Computed values

Task: estimate the GFN1-xTB (tight binding) result for Nb2SSe3 (P-3m1).
Answer: DOS near EF (about ±0.4 eV) 1.049 states/eV per atom

Q: What does r²SCAN give for MnFeAu2 (No. 47)?
A: The DOS near EF (about ±0.4 eV) is 0.656 states/eV per atom and the largest single-site spin moment (m_max) is 4.081 μB.

Task: estimate the PBEsol result for TiMo2SnSe8 (No. 12) (-2% uniaxial strain along [001]).
Answer: DOS near EF (about ±0.4 eV) 0.496 states/eV per atom, strain energy 1.352 meV atom⁻¹ and tension-positive uniaxial stress -1.004 GPa

Q: What does PBEsol give for MnS2 (No. 205) (spins alternating (001) planes) (remark: doubtful: the average over energy may be far from the value at the Fermi level itself, and can even change the other way)?
A: The DOS near EF (about ±0.4 eV) is 0.703 states/eV per atom.

Q: What does RPBE+SOC give for Ga3N2P (P63mc) (at 3 GPa)?
A: The DOS near EF (about ±0.4 eV) is 0.058 states/eV per atom.

Task: estimate the PBEsol+D3(BJ) result for CdSnCuO3 (No. 99) (remark: doubtful).
Answer: DOS near EF (about ±0.4 eV) 0.246 states/eV per atom

Task: estimate the PBE result for HfTiTaN3 (P-3m1) (P-3m1 order with 33% unlike pairs).
Answer: DOS near EF (about ±0.4 eV) 0.376 states/eV per atom

Task: estimate the r²SCAN result for VTi3Si8 (No. 38) (on the lattice of HfTi3Si8).
Answer: DOS near EF (about ±0.4 eV) 0.391 states/eV per atom

Task: estimate the LAK result for W6CdSnSe6 (P-6).
Answer: DOS near EF (about ±0.4 eV) 0.293 states/eV per atom

Q: What does WC give for MoSb2 (Pnnm)?
A: The DOS near EF (about ±0.4 eV) is 0.893 states/eV per atom.

Task: estimate the PBEsol result for TiFeO4 (C222) (+1.5% uniaxial strain along [110]).
Answer: DOS near EF (about ±0.4 eV) 0.413 states/eV per atom, largest single-site spin moment (m_max) 2.134 μB, strain energy 0.938 meV atom⁻¹ and tension-positive uniaxial stress 2.213 GPa

Q: What does rev-vdW-DF2 give for TaW3Te8 (Imm2) (remark: doubtful)?
A: The DOS near EF (about ±0.4 eV) is 0.305 states/eV per atom.

Q: What does PBE give for Ag5NiSn2 (No. 59) (+1.6% biaxial strain in the (100) plane)?
A: The DOS near EF (about ±0.4 eV) is 0.397 states/eV per atom.

Task: estimate the PBE result for CdSnTe2 (No. 65) (+3% shear strain between [010] and [001]) (remark: doubtful).
Answer: DOS near EF (about ±0.4 eV) 0.216 states/eV per atom

Q: What does GFN1-xTB (tight binding) give for NbSSe (No. 156) (+2.4% biaxial strain in the (0001) plane)?
A: The DOS near EF (about ±0.4 eV) is 1.052 states/eV per atom, the strain energy is 7.556 meV atom⁻¹ and the direction-averaged in-plane stress σip (positive for tension) is 2.744 GPa.

Task: estimate the optB88-vdW result for Zr2NbSiO8 (No. 65) (remark: doubtful).
Answer: DOS near EF (about ±0.4 eV) 0.215 states/eV per atom

Task: estimate the rSCAN result for LaFe3Si2 (No. 191) (+1.2% biaxial strain in the (0001) plane).
Answer: DOS near EF (about ±0.4 eV) 0.685 states/eV per atom, largest single-site spin moment (m_max) 2.383 μB and direction-averaged in-plane stress σip (positive for tension) 2.139 GPa

Task: estimate the PBE result for KRe2S6 (No. 227).
Answer: DOS near EF (about ±0.4 eV) 0.900 states/eV per atom

Task: estimate the PBEsol result for HgSb (No. 61).
Answer: DOS near EF (about ±0.4 eV) 0.159 states/eV per atom

Task: estimate the PBEsol result for Nb5N6 (No. 193) (+2.4% uniaxial strain along [11-20]) (remark: doubtful).
Answer: DOS near EF (about ±0.4 eV) 0.287 states/eV per atom

Task: estimate the PBEsol result for MgCdNiO3 (No. 36) (on the lattice of MgCdZnO3).
Answer: DOS near EF (about ±0.4 eV) 0.335 states/eV per atom, near-EF spin polarization -89.74 % and largest single-site spin moment (m_max) 1.526 μB

Task: estimate the AM05 result for TaTe2 (No. 205).
Answer: DOS near EF (about ±0.4 eV) 1.189 states/eV per atom

Q: What does PBE give for Li2PbIn (No. 47) (P4/mmm order with 33% unlike pairs)?
A: The DOS near EF (about ±0.4 eV) is 0.346 states/eV per atom and the energy measured from that of the P4/mmm ordering with an unlike-pair fraction of 67% is -1.712 meV atom⁻¹.

Q: What does LDA give for Sb2PI (No. 156) (at 1.5 GPa)?
A: The DOS near EF (about ±0.4 eV) is 0.423 states/eV per atom.